DFT results

| crystal | case | method | remark | isotropic ⁶⁹Ga hyperfine coupling [MHz] | principal ⁶⁹Ga hyperfine value (smallest in size) [MHz] | principal ⁶⁹Ga hyperfine value (middle in size) [MHz] | principal ⁶⁹Ga hyperfine value (largest in size) [MHz] |
|---|---|---|---|---|---|---|---|
| amorphous Ga2O3 | Ga atom (neighbours O at 1.85, 1.89 and 1.98 Å; nearest metal Ga at 3.14 Å; 2.42 Å from the defect) with the most spin in its sphere at an O vacancy holding one H (charge 0; as H on metal; the missing O was bonded to 3 Ga; nearest metals Ga at 2.2 Å, Ga at 2.4 Å, Ga at 2.6 Å, Ga at 3.1 Å and Ga at 3.3 Å) | HSE06 on r2SCAN geometries | not checked against measurements; a learned potential made the glass; this method's Ga and In couplings were 30 to 70% too small in two measured radicals; the isotropic part lacks core polarization; this form is never the stable one in HSE06 | 4618 | 4531 | 4532 | 4790 |
| a-Ga-Zn-O (cation ratio Ga:Zn = 5:1) | Ga atom (neighbours O at 1.84, 1.85, 1.88 and 1.88 Å; nearest metal Ga at 2.97 Å; 4.73 Å from the defect) at an O vacancy (charge +1; the missing O was bonded to 2 Ga and 1 Zn; nearest metals Ga at 1.9 Å, Ga at 2.0 Å, Zn at 2.5 Å, Ga at 3.0 Å and Ga at 3.2 Å) | HSE06 on r2SCAN geometries | not checked against measurements; a learned potential made the glass; this method's Ga and In couplings were 30 to 70% too small in two measured radicals; the isotropic part lacks core polarization; this form is never the stable one in HSE06 | 63.6 | 60.5 | 61.2 | 69.2 |
| amorphous 1:3:2 indium-gallium-zinc oxide | Ga atom (neighbours O at 1.78, 1.84 and 1.88 Å; nearest metal In at 3.11 Å; 1.77 Å from the defect) at an O vacancy (charge +1; the missing O was bonded to 2 Ga and 1 Zn; nearest metals Ga at 1.8 Å, Ga at 1.8 Å, Zn at 2.1 Å, Ga at 2.9 Å and Zn at 3.5 Å) | HSE06 on r2SCAN geometries | not checked against measurements; a learned potential made the glass; this method's Ga and In couplings were 30 to 70% too small in two measured radicals; the isotropic part lacks core polarization; this form is never the stable one in HSE06 | 483 | 439 | 442 | 567 |
| amorphous InGaZnO4 | Ga atom (neighbours O at 1.82, 1.86 and 1.89 Å; nearest metal Ga at 3.19 Å; 1.73 Å from the defect) with the most spin in its sphere at an O vacancy (charge +1; the missing O was bonded to 1 In, 1 Ga and 1 Zn; nearest metals Ga at 1.7 Å, Zn at 2.1 Å, In at 2.4 Å, Zn at 3.0 Å and Ga at 3.5 Å) | LAK on r2SCAN geometries | not checked against measurements; a learned potential made the glass; the isotropic part lacks core polarization; this form is never the stable one in HSE06 | 2194 | 2116 | 2117 | 2348 |
| amorphous 1:4:1 indium-gallium-zinc oxide | Ga atom (neighbours O at 1.86, 1.88, 1.88, 2.10 and 2.12 Å; nearest metal Ga at 2.88 Å; 5.93 Å from the defect) at an O vacancy holding one H (charge 0; as H on metal; the missing O was bonded to 2 Ga; nearest metals Ga at 1.8 Å, Ga at 2.5 Å, Zn at 2.7 Å, Ga at 2.8 Å and Zn at 3.0 Å) | r2SCAN | not checked against measurements; a learned potential made the glass; this method's Ga and In couplings were 30 to 70% too small in two measured radicals; the isotropic part lacks core polarization; this form is never the stable one in HSE06 | 73.1 | 70.4 | 70.8 | 78.0 |
| a-Ga-Zn-O (cation ratio Ga:Zn = 2:1) | Ga atom (neighbours O at 1.82, 1.83 and 1.87 Å; H at 1.71 Å; nearest metal Ga at 2.82 Å; 1.68 Å from the defect) at an O vacancy holding one H (charge 0; as H on metal; the missing O was bonded to 3 Ga; nearest metals Ga at 1.7 Å, Ga at 1.9 Å, Ga at 2.2 Å, Zn at 3.1 Å and Ga at 3.1 Å) | LAK on r2SCAN geometries | not checked against measurements; a learned potential made the glass; the isotropic part lacks core polarization; this form is never the stable one in HSE06 | 31.0 | 11.0 | 15.0 | 67.0 |
| a-Ga-Zn-O (cation ratio Ga:Zn = 1:1) | Ga atom (neighbours O at 1.83, 1.84, 1.85 and 1.89 Å; nearest metal Zn at 3.00 Å; 3.2 Å from the defect) at interstitial H (charge 0; as H on metal; nearest metals Zn at 1.7 Å, Zn at 1.8 Å, Ga at 3.2 Å, Ga at 3.3 Å and Ga at 3.3 Å) | HSE06 on r2SCAN geometries | a learned potential made the glass; the structure isn't a minimum in HSE06; this method's Ga and In couplings were 30 to 70% too small in two measured radicals; the isotropic part lacks core polarization; this form is never the stable one in HSE06 | -21.6 | -20.7 | -21.5 | -22.5 |
| amorphous In-Ga oxide (In:Ga = 1:2) | Ga atom (neighbours O at 1.85, 1.86, 1.87 and 1.87 Å; nearest metal Ga at 3.03 Å; 3.97 Å from the defect) at an O vacancy (charge +1; the missing O was bonded to 4 Ga; nearest metals Ga at 1.9 Å, Ga at 2.3 Å, Ga at 2.3 Å, Ga at 2.4 Å and Ga at 3.2 Å) | r2SCAN | not checked against measurements; a learned potential made the glass; this method's Ga and In couplings were 30 to 70% too small in two measured radicals; the isotropic part lacks core polarization; this form is never the stable one in HSE06 | 41.5 | 38.9 | 39.6 | 45.9 |
| amorphous In-Ga-Zn oxide (In:Ga:Zn = 2:3:1) | Ga atom (neighbours O at 1.83, 1.84 and 1.87 Å; nearest metal In at 2.95 Å; 1.89 Å from the defect) with the most spin in its sphere at an O vacancy holding one H (charge 0; as H on metal; the missing O was bonded to 1 In and 2 Ga; nearest metals Ga at 1.9 Å, In at 1.9 Å, Ga at 2.1 Å, Ga at 3.1 Å and Ga at 3.6 Å) | LAK on r2SCAN geometries | not checked against measurements; a learned potential made the glass; the isotropic part lacks core polarization; this form is never the stable one in HSE06 | 1872 | 1804 | 1805 | 2006 |
| amorphous 1:1:2 indium-gallium-zinc oxide | Ga atom (neighbours O at 1.85, 1.85, 1.88 and 1.89 Å; nearest metal Ga at 2.74 Å; 5.07 Å from the defect) at an O vacancy (charge +1; the missing O was bonded to 1 In, 1 Ga and 2 Zn; nearest metals In at 1.8 Å, Zn at 2.4 Å, Zn at 2.4 Å, Ga at 2.7 Å and Zn at 3.4 Å) | LAK on r2SCAN geometries | not checked against measurements; a learned potential made the glass; the isotropic part lacks core polarization; this form is never the stable one in HSE06 | 43.2 | 39.3 | 39.8 | 50.4 |
| amorphous In-Ga oxide (In:Ga = 1:5) | Ga atom (neighbours O at 1.82, 1.88, 1.88 and 1.88 Å; nearest metal Ga at 3.02 Å; 4.72 Å from the defect) at an O vacancy holding one H (charge 0; as H on metal; the missing O was bonded to 1 In and 2 Ga; nearest metals Ga at 1.9 Å, In at 2.1 Å, Ga at 2.1 Å, Ga at 3.1 Å and Ga at 3.6 Å) | HSE06 on r2SCAN geometries | not checked against measurements; a learned potential made the glass; this method's Ga and In couplings were 30 to 70% too small in two measured radicals; the isotropic part lacks core polarization; this form is never the stable one in HSE06 | 110 | 105 | 105 | 119 |
| amorphous 2:1:2 indium-gallium-zinc oxide | Ga atom (neighbours O at 1.79, 1.86, 1.91 and 1.93 Å; nearest metal Zn at 2.88 Å; 3.27 Å from the defect) at interstitial H (charge 0; as H on metal; nearest metals Zn at 1.7 Å, Zn at 2.0 Å, In at 3.1 Å, Ga at 3.1 Å and Zn at 3.3 Å) | HSE06 on r2SCAN geometries | a learned potential made the glass; the structure isn't a minimum in HSE06; this method's Ga and In couplings were 30 to 70% too small in two measured radicals; the isotropic part lacks core polarization; this form is never the stable one in HSE06 | -31.3 | -30.4 | -31.2 | -32.3 |
| a-Ga-Zn-O (cation ratio Ga:Zn = 1:2) | Ga atom (neighbours O at 1.84, 1.84, 1.87 and 1.88 Å; nearest metal Ga at 3.02 Å; 2.66 Å from the defect) at interstitial H (charge 0; as H on metal; nearest metals Zn at 1.8 Å, Zn at 2.3 Å, Zn at 2.4 Å, Ga at 2.7 Å and Ga at 2.8 Å) | r2SCAN | a learned potential made the glass; the structure isn't a minimum in HSE06; this method's Ga and In couplings were 30 to 70% too small in two measured radicals; the isotropic part lacks core polarization; this form is never the stable one in HSE06 | -39.4 | -38.2 | -39.0 | -40.9 |
| a-Ga-Zn-O (cation ratio Ga:Zn = 1:5) | Ga atom (neighbours O at 1.84, 1.93, 1.94, 1.98 and 2.11 Å; nearest metal Zn at 2.91 Å; 4.17 Å from the defect) at interstitial H (charge 0; as H on metal; nearest metals Zn at 1.7 Å, Zn at 1.8 Å, Zn at 3.0 Å, Zn at 3.1 Å and Zn at 3.3 Å) | LAK on r2SCAN geometries | a learned potential made the glass; the isotropic part lacks core polarization; this form is never the stable one in HSE06 | -25.5 | -23.8 | -26.4 | -26.5 |
| a-In-Ga-O (cation ratio In:Ga = 1:1) | Ga atom (neighbours O at 1.86, 1.87, 1.90, 1.94 and 2.22 Å; nearest metal Ga at 3.15 Å; 4.26 Å from the defect) at an O vacancy holding one H (charge 0; as H on metal; the missing O was bonded to 3 In; nearest metals In at 1.9 Å, In at 2.1 Å, Ga at 3.2 Å, In at 3.3 Å and In at 3.5 Å) | r2SCAN | not checked against measurements; a learned potential made the glass; it may ionize in a larger cell; this method's Ga and In couplings were 30 to 70% too small in two measured radicals; the isotropic part lacks core polarization; this form is never the stable one in HSE06 | 105 | 101 | 102 | 113 |
| amorphous In-Ga-Zn oxide (In:Ga:Zn = 1:2:1) | Ga atom (neighbours O at 1.82, 1.82, 1.87 and 1.88 Å; nearest metal Ga at 3.08 Å; 4.44 Å from the defect) at interstitial H (charge 0; as H on metal; nearest metals Zn at 1.9 Å, Ga at 2.7 Å, Ga at 3.0 Å, Ga at 3.2 Å and Zn at 3.4 Å) | r2SCAN | a learned potential made the glass; the structure isn't a minimum in HSE06; this method's Ga and In couplings were 30 to 70% too small in two measured radicals; the isotropic part lacks core polarization; this form is never the stable one in HSE06 | 20.8 | 17.9 | 18.3 | 26.2 |